## strontium-intercalated graphite (SrC6)
r2SCAN results
net magnetic moment μ: 0.00 Bohr magnetons per atom

## Ir2 La6 O1 (P21/c)
r2SCAN results
net magnetic moment μ: 0.00 Bohr magnetons per atom

## Nb1 O5 V1 (Pnma)
r2SCAN results
net magnetic moment μ: 0.00 Bohr magnetons per atom

## B4 C2 Lu1 Ni4 Sc1 (P4/mmm)
r2SCAN results
net magnetic moment μ: 0.00 Bohr magnetons per atom